Simulation summary

formula & symmetry & system & theory & remark & result \\
\hline
Hf$_{0.5}$Zr$_{0.5}$O$_2$ (polar orthorhombic, Pca2_1) co-doped with Gd on 6.25% and Ga on 6.25% of cation sites, with charge-compensating vacancies on 3.12% of the O sublattice & - & stress-free, one Hf$_{14}$Zr$_{14}$Gd$_2$Ga$_2$O$_{62}$ SQS, most favourable unconstrained ferroelectric reversal path identified in a cell of 32 f.u. & HSE06 on r2SCAN+rVV10 geometries & 4f levels left out & calculated electronic band gap (at the transition state) 5.00 eV \\
thermal ALD of CuAl2 on Al-terminated θ-CuAl2(001) from [CuI]3, then AlH(CH3)2 & - & doses: 10 Pa for 2 s then 100 Pa for 10 s, with 5 s purges & a mean-field microkinetic model on rev-vdW-DF2 (worse than guessing on published processes) & this model missed its lab check; growth from the precursor alone may be false; saturation is unsure, as dense layers rebuild the surface; unlimited, CVD-like growth from an endless supply of gas, off the film's composition; the amount may depend on the film's assumed reach; the co-reactant alone keeps depositing its own metal; growth may be false, as a reactant would probably just condense & net areal density of Al atoms added per cycle at 100 °C 970 atoms/nm²; net areal density of Cu atoms added per cycle at 100 °C 77 atoms/nm² \\
aqueous Ga-O scission with OH⁻ as the etching species (GaF$_2$(H$_2$O)-OGa(OH)$_2$(H$_2$O) cluster for Ga$_2$O$_3$) & - & with 3 extra water molecules treated explicitly, 1 mol L⁻¹ etchant, via hydrolysis & LC-ωPBE-D3(BJ)/SMD//B3LYP-D4 & this method missed its lab check; the change with temperature is unreliable; the metal has fewer neighbors than in many solids, so may react far more easily than its film; the metal may hold too few waters; ωB97M-V's barriers on metals are below measured ones; forms with a further bridge, which can be much lower, were left out & log10(k$_{Eyring}$/s⁻¹) per bond at 80 °C with 1 mol/L etchant 8.5 \\
SiC & P63mc & Ge on Si's site at the single Shockley stacking fault (3,1) on (0001), 4H polytype, Zhdanov numbers counted towards the Si face, charge 0, relative to its hexagonal site in the bulk & PBEsol on rescaled r2SCAN geometries (VASP) & not checked against measurements & site energy E$_{site}$ in cubic (ABC) stacking at a distance of 0.9 Å from the central plane of the fault in the anion-face direction 0.019 eV; E$_{site}$ at d = 1.6 Å from the fault center (cation-face side, hexagonal layer) 0.000 eV \\
L12 NbZn3 & Pm-3m & - & rev-vdW-DF2 & - & maximum phonon frequency without non-analytical term correction (NAC) 257 cm⁻¹; E$_{ZPE}$ 0.030 eV/atom; vibrational entropy S$_{vib}$(298 K), per mol f.u. 132.9 J/(mol K) \\
F-terminated wurtzite ZnO(10$\bar{1}$0) with 11.9 F/nm² & - & ligand transfer F* + HCl → Cl* + HF, which hands Cl to a top Zn atom (originally bonded to 4 F and 1 O), surface area of 1.34 nm² per cell & transition-state theory on r2SCAN+rVV10 & this method missed its lab check on barriers; the surface is metastable, as it has a lower form & log10 of the first-order rate constant in s⁻¹ for reaction of the adsorbed reactant at 150 °C 11.6; log10 of the first-order rate constant in s⁻¹ for reaction of the adsorbed reactant at 250 °C 11.7; log10 of the first-order rate constant in s⁻¹ for reaction of the adsorbed reactant at 350 °C 11.7 \\
MgO & Fm-3m & Fe on Mg's site, in its lowest form at each charge & DD-r2SCAN & not checked against measurements & (0/-) thermodynamic transition level above the valence band edge 7.54 eV; ∂(ε(0/-1) − E$_{VBM}$)/∂P 18 meV/GPa; pressure coefficient of E$_C$ − ε(0/-1) 46 meV/GPa \\
bare C54-phase TiSi$_2$(001) & - & surface Ti atom (bonded to 8 Si, and to C of the adsorbate; level with the adsorbate-free surface's top heavy atom) beside intact adsorbed pyridine, θ = 0.64 nm⁻² & r2SCAN ΔSCF on r2SCAN+rVV10 geometries & its lab check passed, but had no case like this; the thin slab distorts; the surface is metastable, as it has a lower form & Ti 2p3/2 core-level shift with respect to the substrate line 0.51 eV; Ti 2p3/2 initial-state shift vs. the substrate line 0.87 eV; final-state (screening) contribution to the Ti 2p3/2 binding energy shift from the substrate line -0.36 eV \\
low-cristobalite SiO$_2$ (101) facet terminated by single silanols at 4.9/nm² & - & Cl atom (in Cl4Mo; bonded to Mo; accepting 2 H bonds from O; one of 2 alike) of the adsorbed product of the step O-H* + MoCl5 → O-MoCl4* + HCl, θ = 0.61 nm⁻² & HSE06 ΔSCF on r2SCAN+rVV10 geometries & its lab check passed, but had no case like this; the product may have lower forms & Cl 2p3/2 XPS peak position on a binding-energy scale zeroed at the adsorbate-free surface's vacuum level and calibrated with one measured line 204.91 eV \\
adsorbate-free Si(100) with buckled Si-Si dimers in a p(2×2) arrangement & - & Si atom (in ClSi; bonded to Cl, and to 3 Si of the surface) of reacted SiCl2 (split into ClSi (on Si) and Cl (on Si)), θ = 0.85 nm⁻² & r2SCAN ΔSCF on r2SCAN+rVV10 geometries & not checked against measurements; other products may be lower & Si 2p3/2 chemical shift referenced to the silicon atom bonded to 2 Cl in the free SiCl$_2$ molecule -3.67 eV; initial-state term of ΔE$_B$(Si 2p3/2) relative to Si attached to 2 Cl in SiCl$_2$ gas -0.17 eV; screening contribution to the Si 2p3/2 binding energy shift with respect to Si bound to 2 Cl atoms in gaseous SiCl$_2$ -3.50 eV \\
the reaction OBO* → BO* + O* on Ru(0001) & - & - & r2SCAN+rVV10//rev-vdW-DF2 & the same calculation in rev-vdW-DF2 missed its lab check & reaction barrier measured from the adsorbed reactant 1.06 eV \\
(11$\bar{2}$0)-plane 180° domain wall of wz-LiI & - & armchair 180° wall, a-lattice strained biaxially by -3%, ⊥ P$_s$ & r2SCAN+rVV10 & - & mean bond distance around Li atoms in the domain interior 2.724 Å; d$_{mean}$(Li) at the domain wall 2.721 Å; mean bond length of Li at the moving wall's transition state 2.711 Å \\
B_i in an m-ZrO$_2$(010) stack between TiN(001) electrodes with 5.5 O/nm² in excess & - & d = 1.2 Å from the electrode's outermost plane, interface 1, 9.2×10¹³ cm^-2 & hybrid DFT (HSE06) & one site in one model; includes a wider rearrangement of the stack; only its sign was checked against measurements & Δφ$_{bn}$ (positive if EWF rises) -0.11 eV \\
pair of neutral La and Tl atoms in vacuum & - & energetically most favorable electronic state identified & scalar-relativistic r2SCAN & - & energy of the highest occupied orbital at an internuclear distance of 1.5 Å -3.48 eV; energy of the highest occupied orbital at an internuclear distance of 1.6 Å -3.39 eV; energy of the highest occupied orbital at an internuclear distance of 1.8 Å -3.17 eV; energy of the highest occupied orbital at an internuclear distance of 2 Å -2.98 eV; energy of the highest occupied orbital at an internuclear distance of 2.2 Å -2.84 eV; energy of the highest occupied orbital at an internuclear distance of 2.4 Å -3.31 eV \\
an isolated pair of neutral B and Ni atoms & - & lowest electronic state found, head-on collision, by centre-of-mass energy & scalar-relativistic PBE0 & not checked against measurements & distance of closest approach at 1000 eV 0.3178 Å; distance of closest approach at 3000 eV 0.1959 Å \\
Ti-doped polar orthorhombic Hf$_{0.5}$Zr$_{0.5}$O$_2$ (Pca2₁) with Ti on 6.25% of cation sites & - & epitaxially strained to the (001) plane of the polar phase at -3% biaxial strain, in its own lowest-energy orientation, single Hf$_{15}$Zr$_{15}$Ti$_2$O$_{64}$ SQS & DFT (r2SCAN) & not checked against measurements & calculated electronic band gap (counting any defect levels) 3.46 eV \\